We ran HSE on Tl2Li2SeTe in P4mm and found that its E_f is -0.8 eV per atom.
When Ni5AuIn2 in I4/mmm is calculated with r²SCAN, the E_f is 0.0 eV per atom.
We ran r²SCAN on HfIrSn in Pnma and found that its E_f is -0.6 eV per atom.
When Hf3WN6 in Cmc21 is calculated with GGA-PBEsol, the E_f is -1.4 eV per atom.
When Mg2AuCu3 in R-3m is calculated with HSE (remark: doubtful: it includes the strain energy of another functional's geometry), the E_f is -0.2 eV per atom.
We ran WC on BaCuBi in P63/mmc and found that its E_f is -0.5 eV per atom.
When CuAsSeTe in R-3m is calculated with rev-vdW-DF2, the E_f is 0.0 eV per atom.
We ran vdW-DF2 on Cu2SnSb in P-6m2 and found that its E_f is 0.2 eV per atom.
When W2CrMn in Fm-3m is calculated with SevenNet-l3i5 (machine-learned potential), the E_f is 0.0 eV per atom.
We ran MS1 on In2B2PAsSb2 in Amm2 and found that its E_f is 0.2 eV per atom.
We ran BEEF-vdW on Ti2RuGe2 in P4/mbm and found that its E_f is -0.5 eV per atom.
When PbSiCSn in Pmm2 is calculated with HSE (remark: doubtful: it includes the strain energy of another functional's geometry), the E_f is 0.7 eV per atom.
When Al2RuCu2 in I4/mmm is calculated with GGA-PBEsol, the E_f is -0.4 eV per atom.
We ran r²SCAN on MnFe4Pt3Ni4 in Pmmm and found that its E_f is -0.3 eV per atom.
When Ge2Si in P-62m is calculated with r²SCAN, the E_f is 0.6 eV per atom.
When Pt3Pd2Cu in P-3m1 is calculated with vdW-DF3-opt2, the E_f is -0.1 eV per atom.